| crystal | space group | theory | mean interband ε2 from 800 to 2500 nm |
|---|---|---|---|
| monoclinic Sc2Pd3Cu4 | C2/m | r2SCAN | 30 |